Simulation summary

At the DFT-PBEsol level, BiNbO4 [P2/c] shows a formation energy of -2.2 eV atom⁻¹.